Relaxed structures from a DFT study of interstitial O near the interface of monoclinic HfO2(001) on amorphous SiO2

They can include metastable forms and reference structures, such as a clean host or a free molecule. Learned potentials proposed many of the starting structures, and made any amorphous part.

A periodic cell (Hf50O179Si39, charge +1, net moment 1 μB), relaxed in r2SCAN:
268
Lattice="11.4649 0 0 0.1224 11.5557 0 0 0 26.6217" pbc="T T T"
O 10.49 1.814 0.115
O 0.525 4.06 0.065
O 2.885 8.624 0.109
O 7.934 8.799 0.103
O 3.444 11.302 0.096
O 1.176 6.718 0.224
O 6.163 4.14 0.311
O 2.785 2.276 0.522
O 9.64 5.293 0.52
O 0.592 9.296 0.53
O 7.454 0.224 0.635
Hf 5.683 11.374 0.669
O 5.457 6.982 0.771
Hf 3.545 6.76 0.963
Hf 9.995 8.998 0.975
Hf 0.782 2.218 1.224
Hf 7.769 4.475 1.247
Hf 9.127 0.766 1.406
Hf 4.73 3.172 1.383
Hf 0.131 5.568 1.585
Hf 2.409 10.082 1.559
Hf 6.823 7.973 1.675
O 1.191 0.295 1.786
O 8.31 2.669 1.819
O 3.61 4.877 1.765
O 5.848 9.708 1.893
O 10.633 7.341 2.014
O 5.477 1.435 2.375
O 10.137 10.675 2.414
O 7.753 6.152 2.472
O 0.915 3.76 2.552
O 3.291 8.338 2.587
O 10.817 1.736 2.748
O 8.613 8.659 2.724
O 6.3 4.01 2.831
O 1.675 6.26 2.837
O 3.857 10.952 2.793
O 3.546 2.837 3.241
O 10.323 5.101 3.237
O 8.148 0.545 3.297
O 1.255 9.723 3.299
O 5.896 7.568 3.509
Hf 7.147 2.279 3.684
Hf 2.624 4.602 3.698
Hf 9.496 6.959 3.709
Hf 0.338 11.544 3.657
Hf 4.84 9.334 3.752
Hf 3.981 1.04 4.028
Hf 1.777 7.917 4.141
Hf 8.674 10.287 4.097
Hf 10.861 3.34 4.153
Hf 6.323 5.675 4.17
O 1.942 0.777 4.418
O 8.857 3.03 4.516
O 4.324 5.384 4.483
O 6.658 10.025 4.463
O 11.23 7.547 4.58
O 5.871 1.298 5.048
O 1.31 3.62 5.11
O 8.224 5.916 5.127
O 10.555 10.532 5.063
O 3.655 8.233 5.178
O 11.151 1.456 5.34
O 6.601 3.769 5.394
O 2.065 6.062 5.434
O 8.946 8.374 5.375
O 4.373 10.705 5.367
O 3.602 2.031 5.919
O 8.287 11.286 5.939
O 10.502 4.376 5.974
O 1.377 8.944 5.968
O 5.963 6.575 6.067
Hf 1.598 1.728 6.278
Hf 8.481 4.053 6.346
Hf 10.851 8.613 6.343
Hf 6.288 10.952 6.296
Hf 3.938 6.348 6.373
Hf 9.909 0.412 6.706
Hf 5.33 2.732 6.71
Hf 0.772 5.052 6.787
Hf 7.707 7.336 6.785
Hf 3.124 9.643 6.756
O 8.981 2.237 7.141
O 4.369 4.517 7.145
O 6.711 9.108 7.109
O 2.137 11.426 7.053
O 11.326 6.849 7.256
O 6.227 1.04 7.671
O 1.66 3.35 7.719
O 10.896 10.275 7.664
O 8.579 5.65 7.786
O 4.008 7.941 7.786
O 0.107 1.294 7.945
O 4.792 10.514 7.95
O 7.018 3.625 8.004
O 9.357 8.198 8.021
O 2.453 5.908 8.059
O 8.841 0.09 8.524
O 4.294 2.418 8.552
O 2.041 9.296 8.595
O 11.168 4.707 8.66
O 6.666 7.031 8.705
Hf 7.926 1.876 8.906
Hf 5.678 8.801 8.944
Hf 1.091 11.117 8.873
Hf 3.34 4.184 8.96
Hf 10.24 6.523 9.074
Hf 4.734 0.592 9.29
Hf 9.391 9.835 9.341
Hf 0.17 2.88 9.367
Hf 7.102 5.201 9.438
Hf 2.486 7.505 9.438
O 2.734 0.232 9.669
O 7.405 9.559 9.719
O 9.652 2.434 9.895
O 5.076 4.893 9.887
O 0.52 7.126 9.96
O 11.275 10.106 10.229
O 6.612 0.846 10.271
O 2.06 3.124 10.297
O 8.966 5.394 10.422
O 4.395 7.731 10.432
O 0.48 0.972 10.511
O 7.342 3.301 10.541
O 5.172 10.227 10.524
O 2.788 5.587 10.665
O 9.644 7.959 10.696
O 4.349 1.607 11.099
O 8.998 10.995 11.124
O 2.101 8.838 11.166
O 11.303 3.792 11.311
Hf 2.346 1.189 11.502
O 6.693 6.111 11.518
Hf 9.241 3.644 11.604
Hf 7.109 10.495 11.592
Hf 4.699 5.931 11.653
Hf 11.465 8.403 11.688
Hf 10.626 0.077 11.847
Hf 6.157 2.223 11.807
Hf 3.966 9.486 11.95
Hf 1.634 4.49 11.999
Hf 8.362 7.028 12.372
O 7.539 8.78 12.375
O 3.051 11.114 12.357
O 4.981 3.84 12.553
O 1.544 7.385 12.633
O 11.013 9.969 12.759
O 7.234 0.719 12.899
O 9.662 1.694 12.855
O 2.558 2.864 12.879
O 7.641 3.124 13.046
O 0.782 0.803 13.065
O 9.463 4.967 13.073
O 4.135 7.776 13.091
O 5.52 10.513 13.078
O 3.212 5.534 13.241
O 10.418 7.211 13.168
O 0.619 5.174 13.521
Si 4.012 3.023 13.604
O 4.748 1.526 13.681
Si 8.261 1.76 13.696
Si 2.779 7.048 13.661
Si 10.633 5.729 13.901
O 7.911 6.776 14.309
O 1.579 10.035 14.295
Si 5.225 11.544 14.297
Si 0.948 0.032 14.464
O 10.02 10.964 15.015
O 3.867 3.56 15.07
O 2.315 7.598 15.115
O 4.115 10.775 15.169
O 8.182 1.812 15.314
O 6.218 0.271 15.404
O 11.076 0.167 15.452
O 1.982 0.71 15.521
O 10.52 5.452 15.487
Si 1.53 8.977 15.532
O 8.8 8.856 15.602
Si 8.03 7.435 15.764
O 11.434 8.727 15.816
Si 10.11 9.647 16.032
Si 6.892 1.443 16.279
Si 3.051 11.178 16.311
O 6.588 7.712 16.407
O 5.949 2.767 16.468
Si 4.564 3.634 16.521
O 2.271 9.803 16.731
O 4.711 5.218 16.787
O 8.805 6.59 16.933
Si 10.19 5.775 17.044
O 10.102 10.133 17.546
O 3.577 0.37 17.571
O 3.491 3.02 17.55
O 11.414 6.664 17.633
O 7.193 0.801 17.73
O 4.447 7.782 17.693
Si 5.997 8.304 17.78
O 6.361 9.874 17.816
Si 4.077 6.207 17.921
O 2.484 6.043 18.002
O 10.05 4.534 18.11
Si 3.105 1.705 18.39
O 1.522 1.604 18.657
Si 1.095 6.389 18.744
Si 7.004 11.071 18.709
Si 10.011 10.53 19.099
O 6.569 7.673 19.174
O 4.809 5.709 19.276
O 10.74 0.316 19.355
O 8.422 10.699 19.419
Si 10.694 4.304 19.615
O 1.286 7.7 19.643
O 3.965 1.767 19.737
O 0.613 5.148 19.658
Si 0.383 1.399 19.802
O 5.871 11.348 19.825
O 11.031 2.773 19.949
Si 6.047 6.411 20.043
O 10.699 9.366 19.994
O 7.279 5.4 20.265
Si 0.695 8.894 20.528
O 1.797 10.091 20.465
Si 4.797 0.766 20.69
O 9.723 4.815 20.807
O 1.15 0.961 21.18
O 5.847 1.656 21.52
Si 8.273 4.979 21.474
O 5.439 6.794 21.502
Si 2.174 11.212 21.588
O 3.776 11.529 21.555
O 5.196 4.148 21.989
O 7.73 3.562 22.105
O 0.549 8.442 22.08
Si 6.239 2.962 22.364
Si 5.022 5.655 22.576
O 8.269 6.161 22.615
O 1.698 10.595 23.034
O 3.537 5.79 23.133
Si 0.745 9.308 23.428
O 6.069 2.447 23.902
O 6.012 5.782 23.852
Si 7.402 6.569 23.944
O 10.772 9.776 23.978
O 7.117 8.132 24.231
O 10.123 0.671 24.338
O 11.206 2.968 24.428
O 1.73 4.597 24.385
O 8.273 10.384 24.506
O 3.538 1.411 24.595
Si 3.226 5.133 24.586
O 1.348 8.386 24.612
O 10.752 5.503 24.76
Si 9.8 10.738 24.812
Si 4.824 2.401 24.907
O 4.167 3.865 24.976
Si 0.335 4.329 25.072
Si 11.082 1.589 25.211
O 8.177 5.998 25.253
Si 7.269 9.369 25.283
O 1.124 1.06 25.677
O 3.44 6.192 25.73
O 5.939 10.157 25.718
Si 9.699 6.202 25.762
Si 2.759 1.074 25.98
O 10.149 7.712 26.01
Si 1.384 8.2 26.208
O 5.231 1.797 26.379
O 9.966 10.746 26.434

A periodic cell (Hf50O179Si39, charge +2), relaxed in r2SCAN:
268
Lattice="11.4649 0 0 0.1224 11.5557 0 0 0 26.6217" pbc="T T T"
O 10.501 1.828 0.104
O 0.533 4.083 0.053
O 2.877 8.645 0.109
O 7.938 8.824 0.112
O 3.464 11.326 0.09
O 1.173 6.74 0.199
O 6.165 4.146 0.284
O 2.795 2.291 0.528
O 9.642 5.285 0.527
O 0.578 9.318 0.503
O 7.441 0.26 0.644
Hf 5.649 11.391 0.723
O 5.423 6.976 0.797
Hf 3.501 6.779 1.025
Hf 9.993 9.001 0.986
Hf 0.789 2.229 1.216
Hf 7.775 4.479 1.239
Hf 9.151 0.771 1.408
Hf 4.728 3.182 1.398
Hf 0.133 5.569 1.584
Hf 2.415 10.104 1.557
Hf 6.83 7.96 1.672
O 1.2 0.308 1.776
O 8.306 2.666 1.788
O 3.619 4.877 1.756
O 5.877 9.704 1.895
O 10.65 7.347 2.006
O 5.491 1.435 2.37
O 10.149 10.674 2.413
O 0.929 3.768 2.545
O 7.765 6.149 2.462
O 3.31 8.356 2.581
O 10.82 1.741 2.732
O 8.62 8.654 2.72
O 6.309 4.01 2.815
O 1.723 6.277 2.79
O 3.897 10.965 2.756
O 3.573 2.845 3.245
O 10.349 5.111 3.232
O 8.167 0.552 3.295
O 1.272 9.733 3.282
O 5.916 7.571 3.505
Hf 7.161 2.284 3.691
Hf 2.64 4.608 3.7
Hf 9.514 6.965 3.715
Hf 0.352 11.554 3.658
Hf 4.866 9.341 3.753
Hf 3.999 1.041 4.037
Hf 1.798 7.926 4.141
Hf 8.69 10.289 4.102
Hf 10.882 3.343 4.154
Hf 6.342 5.672 4.174
O 1.963 0.778 4.404
O 8.875 3.046 4.486
O 4.344 5.387 4.471
O 6.678 10.026 4.459
O 11.255 7.551 4.562
O 5.895 1.302 5.042
O 1.337 3.624 5.1
O 8.248 5.918 5.117
O 10.577 10.539 5.054
O 3.68 8.237 5.169
O 11.172 1.46 5.325
O 4.396 10.715 5.35
O 6.624 3.771 5.383
O 2.088 6.07 5.408
O 8.974 8.377 5.37
O 3.625 2.032 5.913
O 1.398 8.959 5.941
O 8.31 11.272 5.943
O 10.527 4.369 5.965
O 5.986 6.573 6.06
Hf 1.62 1.732 6.276
Hf 8.506 4.051 6.344
Hf 10.877 8.617 6.339
Hf 6.31 10.949 6.302
Hf 3.959 6.348 6.376
Hf 9.935 0.411 6.706
Hf 5.352 2.735 6.717
Hf 0.804 5.058 6.781
Hf 7.731 7.333 6.788
Hf 3.15 9.643 6.751
O 2.173 11.433 7.036
O 8.978 2.217 7.102
O 4.397 4.52 7.137
O 6.736 9.104 7.098
O 11.353 6.853 7.23
O 6.249 1.036 7.667
O 1.691 3.349 7.708
O 10.921 10.268 7.653
O 8.612 5.642 7.774
O 4.043 7.942 7.78
O 0.137 1.292 7.927
O 4.817 10.51 7.944
O 7.045 3.621 7.998
O 2.483 5.914 8.047
O 9.386 8.186 8.024
O 8.885 0.089 8.539
O 4.32 2.42 8.549
O 2.064 9.296 8.547
O 11.205 4.718 8.624
O 6.702 7.026 8.696
Hf 7.95 1.874 8.9
Hf 5.702 8.794 8.95
Hf 1.135 11.119 8.858
Hf 3.368 4.197 8.97
Hf 10.278 6.515 9.059
Hf 4.758 0.59 9.291
Hf 0.21 2.894 9.348
Hf 9.431 9.819 9.343
Hf 7.135 5.197 9.437
Hf 2.542 7.532 9.455
O 2.76 0.241 9.666
O 7.435 9.547 9.7
O 9.678 2.503 9.803
O 5.128 4.876 9.877
O 0.572 7.11 9.929
O 11.334 10.097 10.205
O 6.644 0.834 10.27
O 2.078 3.157 10.298
O 9.001 5.413 10.414
O 4.466 7.726 10.421
O 0.512 0.991 10.505
O 5.186 10.218 10.536
O 7.377 3.293 10.553
O 2.866 5.593 10.651
O 9.723 7.933 10.722
O 4.373 1.611 11.086
O 9.032 10.909 11.132
O 2.17 8.814 11.174
O 11.313 3.872 11.254
Hf 2.367 1.199 11.509
O 6.75 6.083 11.523
Hf 9.279 3.637 11.567
Hf 7.108 10.483 11.58
Hf 4.753 5.895 11.658
Hf 0.141 8.258 11.718
Hf 6.187 2.203 11.827
Hf 10.829 11.505 11.781
Hf 1.625 4.56 12.011
Hf 3.949 9.435 11.951
Hf 8.459 6.998 12.325
O 7.523 8.724 12.296
O 3.128 11.131 12.358
O 9.734 1.664 12.585
O 5.054 3.842 12.553
O 1.523 6.922 12.596
O 11.043 9.83 12.732
O 2.585 2.864 12.821
O 7.309 0.657 12.856
O 4.081 7.679 13.049
O 0.773 0.608 13.088
O 7.712 3.046 13.075
O 9.403 4.958 13.086
O 5.566 10.526 13.124
O 10.519 7.095 13.161
O 3.309 5.374 13.291
Si 8.415 1.668 13.542
O 4.846 1.584 13.624
Si 4.02 3.062 13.581
O 0.545 4.864 13.637
Si 2.777 6.872 13.645
Si 10.626 5.621 13.945
O 1.681 9.788 14.247
Si 5.18 0.07 14.305
O 8.062 6.984 14.303
Si 0.923 11.265 14.437
O 8.84 1.484 15.123
O 3.75 3.405 15.088
O 2.336 7.389 15.111
O 10.898 11.031 15.07
O 4.122 10.989 15.164
O 6.325 0.413 15.396
O 10.457 5.438 15.535
O 9.018 9.127 15.497
O 1.674 0.434 15.606
Si 1.656 8.802 15.56
Si 8.21 7.724 15.731
O 7.959 2.38 15.887
O 0.107 8.671 15.975
Si 10.388 9.801 16.017
O 6.747 7.982 16.343
Si 2.997 11.138 16.303
Si 6.691 1.507 16.533
Si 4.29 3.583 16.59
O 4.544 5.162 16.738
O 2.486 9.633 16.687
O 5.621 2.685 16.763
O 8.948 6.883 16.924
Si 10.203 5.878 17.078
O 10.174 10.343 17.51
O 3.446 0.394 17.556
O 3.144 3.049 17.586
O 11.502 6.658 17.638
O 4.52 7.716 17.565
Si 6.014 8.338 17.729
O 7.001 0.794 17.93
Si 4.093 6.189 17.908
O 6.146 9.93 17.886
O 2.519 6.075 18.119
O 9.962 4.69 18.187
Si 2.937 1.678 18.418
O 1.381 1.469 18.752
Si 1.116 6.413 18.811
Si 6.871 11.021 18.837
O 6.602 7.692 19.111
Si 9.938 10.54 19.093
O 4.903 5.692 19.215
O 8.334 10.564 19.383
O 10.538 0.349 19.551
O 3.904 1.744 19.696
Si 10.655 4.378 19.655
O 0.597 5.18 19.713
O 1.293 7.738 19.694
Si 0.233 1.412 19.897
O 10.949 2.828 19.931
O 10.655 9.336 19.911
Si 6.085 6.45 20.01
O 5.801 11.28 20.017
O 7.324 5.471 20.292
Si 0.639 8.935 20.524
O 1.693 10.178 20.498
Si 4.703 0.796 20.733
O 9.743 4.868 20.901
O 1.003 1.024 21.293
O 5.747 1.733 21.523
Si 8.277 5.024 21.518
O 5.423 6.847 21.452
O 3.532 0.073 21.62
Si 2.062 11.284 21.64
O 5.169 4.223 21.99
O 7.698 3.604 22.108
O 0.46 8.491 22.078
Si 6.199 3.023 22.353
Si 5.005 5.737 22.552
O 8.265 6.191 22.674
O 3.525 5.876 23.137
O 1.619 10.629 23.081
Si 0.69 9.323 23.436
O 5.972 5.861 23.849
O 6.059 2.517 23.901
Si 7.38 6.606 23.978
O 10.723 9.752 24.036
O 10.139 0.679 24.336
O 7.114 8.173 24.258
O 11.237 2.976 24.413
O 1.704 4.679 24.368
O 8.242 10.443 24.524
O 3.549 1.451 24.601
Si 3.208 5.185 24.569
O 1.335 8.389 24.592
O 10.703 5.494 24.754
Si 9.776 10.767 24.822
Si 4.823 2.457 24.909
O 4.136 3.913 24.973
Si 0.323 4.351 25.059
Si 11.099 1.602 25.201
O 8.13 6.022 25.306
Si 7.261 9.408 25.302
O 1.137 1.074 25.68
O 3.399 6.221 25.757
Si 9.672 6.198 25.771
O 5.934 10.192 25.756
Si 2.77 1.098 25.978
O 10.134 7.705 26.022
Si 1.385 8.227 26.185
O 5.238 1.842 26.381
O 9.928 10.776 26.454

A periodic cell (Hf50O179Si39, charge +2), relaxed in r2SCAN:
268
Lattice="11.4649 0 0 0.1224 11.5557 0 0 0 26.6217" pbc="T T T"
O 0.535 4.078 0.043
O 10.499 1.823 0.088
O 2.878 8.642 0.097
O 7.939 8.831 0.11
O 3.459 11.317 0.085
O 1.174 6.735 0.195
O 6.138 4.144 0.275
O 2.784 2.282 0.52
O 9.655 5.279 0.54
O 0.58 9.309 0.496
O 7.446 0.257 0.621
Hf 5.657 11.392 0.695
O 5.425 6.974 0.784
Hf 3.503 6.777 0.999
Hf 9.989 9.004 0.973
Hf 0.781 2.229 1.207
Hf 7.755 4.488 1.215
Hf 9.142 0.779 1.39
Hf 4.71 3.182 1.394
Hf 2.403 10.101 1.546
Hf 0.127 5.569 1.577
O 3.595 4.878 1.746
Hf 6.819 7.97 1.662
O 1.184 0.306 1.767
O 8.294 2.677 1.774
O 5.853 9.71 1.879
O 10.64 7.35 2
O 5.475 1.435 2.368
O 7.75 6.154 2.446
O 10.133 10.68 2.396
O 0.914 3.767 2.537
O 3.291 8.354 2.569
O 10.807 1.743 2.726
O 8.607 8.66 2.714
O 6.295 4.017 2.801
O 1.7 6.28 2.794
O 3.867 10.965 2.762
O 3.558 2.852 3.246
O 10.338 5.116 3.233
O 8.149 0.557 3.276
O 1.254 9.736 3.279
O 5.901 7.58 3.493
Hf 0.213 0.001 3.649
Hf 7.14 2.286 3.671
Hf 2.618 4.613 3.693
Hf 9.496 6.967 3.703
Hf 4.842 9.345 3.739
Hf 3.975 1.044 4.029
Hf 10.86 3.346 4.144
Hf 1.77 7.928 4.127
Hf 8.672 10.298 4.086
Hf 6.321 5.681 4.157
O 1.938 0.794 4.396
O 6.656 10.036 4.447
O 8.852 3.04 4.486
O 4.32 5.404 4.455
O 11.228 7.561 4.559
O 5.871 1.314 5.033
O 10.553 10.544 5.045
O 1.31 3.629 5.095
O 8.221 5.926 5.104
O 3.649 8.248 5.154
O 11.147 1.465 5.332
O 4.37 10.721 5.342
O 6.598 3.784 5.369
O 2.058 6.072 5.4
O 8.946 8.386 5.366
O 3.599 2.022 5.921
O 1.369 8.946 5.946
O 8.285 11.296 5.924
O 10.497 4.377 5.954
O 5.956 6.589 6.045
Hf 1.592 1.737 6.277
Hf 8.48 4.058 6.329
Hf 10.847 8.619 6.336
Hf 6.287 10.961 6.281
Hf 3.928 6.366 6.355
Hf 9.906 0.415 6.702
Hf 5.326 2.755 6.7
Hf 3.112 9.659 6.736
Hf 0.77 5.06 6.77
Hf 7.695 7.348 6.772
O 2.1 11.425 7.017
O 8.974 2.238 7.124
O 4.356 4.533 7.111
O 6.714 9.127 7.097
O 11.304 6.849 7.226
O 10.886 10.276 7.648
O 6.223 1.048 7.652
O 1.653 3.354 7.701
O 8.569 5.659 7.756
O 3.997 7.956 7.763
O 4.784 10.525 7.924
O 0.095 1.296 7.957
O 7.018 3.632 7.981
O 2.439 5.925 8.028
O 9.344 8.197 8.029
O 8.83 0.085 8.528
O 4.319 2.458 8.549
O 11.15 4.705 8.621
O 2.032 9.322 8.553
O 6.666 7.049 8.682
Hf 7.92 1.885 8.895
Hf 3.336 4.22 8.945
Hf 5.662 8.811 8.934
Hf 1.079 11.122 8.87
Hf 10.222 6.512 9.054
Hf 4.748 0.606 9.245
Hf 9.359 9.825 9.341
Hf 0.152 2.898 9.358
Hf 7.103 5.213 9.414
Hf 2.485 7.536 9.432
O 2.718 0.341 9.571
O 7.373 9.557 9.74
O 5.09 4.931 9.842
O 9.64 2.435 9.878
O 0.506 7.113 9.913
O 11.245 10.113 10.203
O 6.617 0.85 10.258
O 2.031 3.186 10.275
O 8.97 5.369 10.379
O 4.405 7.772 10.395
O 7.329 3.316 10.527
O 5.12 10.263 10.518
O 0.468 0.991 10.579
O 2.825 5.612 10.623
O 9.651 7.934 10.741
O 4.354 1.599 11.058
O 2.077 8.789 11.139
O 8.969 10.921 11.158
O 11.27 3.85 11.278
Hf 2.383 1.282 11.413
O 6.716 6.137 11.515
Hf 9.218 3.65 11.579
Hf 4.714 5.943 11.622
Hf 7.028 10.482 11.617
Hf 11.524 8.271 11.697
Hf 6.154 2.217 11.8
Hf 10.724 11.518 11.813
Hf 3.848 9.494 11.899
Hf 1.568 4.605 12.001
O 2.763 11.089 12.198
Hf 8.37 7.058 12.407
O 7.449 8.784 12.412
O 5.016 3.893 12.469
O 1.456 6.912 12.528
O 11.09 9.888 12.739
O 9.659 1.58 12.813
O 2.556 2.917 12.813
O 7.196 0.656 12.881
O 7.666 3.051 13.033
O 3.995 7.744 12.99
O 9.384 4.971 13.062
O 5.295 10.578 13.112
O 10.466 7.137 13.202
O 0.792 0.739 13.289
O 3.275 5.429 13.266
Si 4.002 3.16 13.545
O 4.805 1.665 13.588
O 0.522 4.921 13.642
Si 2.704 6.924 13.587
Si 8.264 1.668 13.659
Si 10.579 5.637 13.949
Si 4.959 0.134 14.285
O 0.356 1.635 14.346
O 8.035 6.882 14.364
O 1.52 10.071 14.46
Si 0.726 11.505 14.862
O 2.235 7.516 15.008
O 3.869 3.557 15.057
O 3.755 11.39 15.118
O 10.661 11.064 15.176
O 8.183 1.64 15.273
O 6.107 0.213 15.399
O 10.391 5.357 15.528
O 8.989 9.034 15.492
Si 1.622 8.908 15.598
Si 8.214 7.623 15.78
O 0.103 8.737 16.106
Si 10.291 9.756 16.086
O 1.398 0.333 16.232
Si 6.872 1.36 16.248
O 5.987 2.724 16.393
O 6.768 7.861 16.426
Si 4.604 3.584 16.494
Si 2.945 11.142 16.5
O 2.639 9.552 16.705
O 4.791 5.154 16.8
O 9.027 6.858 16.981
Si 10.257 5.817 17.084
O 3.544 2.939 17.512
O 0.175 6.521 17.531
O 10.023 10.258 17.572
O 7.188 0.775 17.714
O 4.601 7.702 17.697
O 3.531 0.295 17.751
Si 6.111 8.308 17.822
O 6.36 9.892 17.916
Si 4.222 6.143 17.962
O 2.639 5.995 18.132
O 10.014 4.668 18.236
Si 3.131 1.715 18.468
O 1.555 1.723 18.768
Si 1.208 6.366 18.762
Si 7.016 11.103 18.769
Si 10.011 10.605 19.137
O 6.699 7.667 19.203
O 4.994 5.645 19.29
O 10.766 0.375 19.393
O 8.433 10.775 19.503
O 1.299 7.742 19.586
Si 10.723 4.379 19.705
O 0.664 5.185 19.722
O 4.018 1.85 19.795
Si 0.389 1.467 19.866
O 5.891 11.411 19.878
O 11.017 2.83 20.003
O 10.72 9.408 19.972
Si 6.172 6.414 20.078
O 7.406 5.428 20.354
Si 0.715 8.924 20.493
O 1.81 10.132 20.463
Si 4.816 0.818 20.745
O 9.826 4.873 20.963
O 1.139 0.992 21.245
O 5.502 6.812 21.513
O 3.653 0.018 21.579
O 5.87 1.671 21.613
Si 8.357 4.999 21.586
Si 2.178 11.241 21.602
O 5.247 4.176 22.009
O 0.561 8.456 22.045
O 7.786 3.577 22.181
Si 6.285 2.994 22.412
Si 5.049 5.683 22.578
O 8.305 6.165 22.742
O 1.705 10.598 23.041
O 3.553 5.821 23.115
Si 0.749 9.309 23.4
O 5.989 5.806 23.896
O 6.101 2.525 23.966
Si 7.381 6.577 24.021
O 10.776 9.766 23.973
O 10.142 0.673 24.316
O 7.103 8.145 24.274
O 11.245 2.969 24.4
O 1.691 4.699 24.354
O 8.276 10.398 24.491
O 3.563 1.433 24.598
Si 3.204 5.173 24.559
O 1.349 8.378 24.582
O 10.681 5.479 24.754
Si 9.808 10.744 24.787
Si 4.826 2.449 24.922
O 4.113 3.891 24.979
Si 0.318 4.347 25.051
Si 11.101 1.593 25.185
Si 7.273 9.401 25.289
O 8.115 6.01 25.369
O 1.137 1.06 25.662
O 3.409 6.221 25.732
O 5.95 10.2 25.728
Si 9.674 6.193 25.785
Si 2.767 1.087 25.969
O 10.133 7.703 26.011
Si 1.386 8.22 26.175
O 5.226 1.831 26.395
O 9.95 10.759 26.42
